First-principles data

Compound, Symmetry, Case, experimental value, Theory, Result
Sn3Ge9Si2, P1, -, -, r²SCAN, lattice parameter a 4.119 Å; b-axis lattice constant 5.830 Å; lattice parameter c 14.88 Å
SrCO3, P21/m, -, "SrCO3 (strontianite, Pnma): density = 3.785 g/cm³ (299 K, X-ray cell volume)", HSE06, lattice parameter a 4.296 Å; b-axis lattice constant 5.103 Å; lattice parameter c 6.553 Å; density 3.611 g/cc; mean nearest-neighbor separation 1.531 Å; conventional unit cell angle β 109.1 deg
YInSe3, P3m1, -, -, r2SCAN+D3(BJ), lattice parameter a 4.145 Å; lattice parameter c 9.667 Å
cubic TiC, -, "Re substitutional on Ti, 3.7% Re doping", -, r²SCAN, lattice parameter a 4.324 Å; mean dopant-site bond length (CN = 6) 2.144 Å; ΔV/V (per-atom volumes) -0.291 %